Calculated properties

Task: estimate the DFT-PBE result for ordered MoS1.5Te0.5 (Ima2).
Answer: formation energy -0.52 eV/atom

Task: estimate the r²SCAN+rVV10 result for a sheet of BiAsN2F2.
Answer: ionization energy 6.23 eV